Simulation summary

With r2SCAN, we obtain for the (001) facet of monoclinic V5Se4 [C2/m] (Se-terminated, with V beneath) a surface energy of 0.46 J/m^2. Calculations on the (010) facet of orthorhombic Ba4InO [Cmcm] (terminated by half a plane of Ba, with Ba beneath) with r2SCAN+rVV10 yield a surface energy of 0.46 J/m^2. With r2SCAN, we obtain for the (001) facet of triclinic AgScCr2O8·2H2O [P-1] (terminated by half a plane of Ag, with O beneath) a surface energy of 0.37 J/m^2. With r2SCAN, we obtain for the (001) facet of orthorhombic Tm3Ir [Pnma] (terminated by 2 Tm, with Tm beneath) a surface energy of 1.35 J/m^2. Calculations on the (101) surface of V6Ga2C [I4/mmm] (ending in V over V2Ga) with r2SCAN yield a surface energy of 2.49 J/m^2. With r2SCAN+rVV10, we obtain for the (010) facet of monoclinic C12H16CuN4O4 [P2_1/c] (terminated by half a plane of H, with H, H, H, O, CO, C, C2H3, C, N, CuC2H2N2, N, C, C2H3, C, CO, O, H, H, H, 2 H and H beneath) a surface energy of 0.17 J/m^2. Calculations on the (10-110) facet of rhombohedral Ba4CaS5 [R-3m] (Ba4CaS5-terminated, with Ba4CaS5 beneath) with r2SCAN+rVV10 yield a surface energy of 0.47 J/m^2. With r2SCAN, we obtain for the (20-1) surface of MoMn2P12 [C2/c] (ending in P over P, P and P) a surface energy of 1.62 J/m^2. Calculations on the (010) facet of monoclinic CuAlSeS [Cc] (Cu-terminated, with AlSeS beneath) with r2SCAN yield a surface energy of 0.54 J/m^2. With r2SCAN, we obtain for the (001) facet of monoclinic AgVOF4 [P2_1/c] (F-terminated, with F beneath) a surface energy of 0.20 J/m^2. With r2SCAN, we obtain for the (111) facet of cubic Ba2SmNbO6 [Fm-3m] (terminated by half a plane of Sm, with Ba beneath) a surface energy of 1.41 J/m^2. Calculations on the (001) facet of monoclinic C2H3KS3 [P2_1/c] (H-terminated, with S beneath) with r2SCAN+rVV10 yield a surface energy of 0.17 J/m^2. Calculations on the (001) facet of M'-type TmTaO4 (terminated by half a plane of O, with half a plane of O and O beneath) with r2SCAN yield a surface energy of 1.38 J/m^2.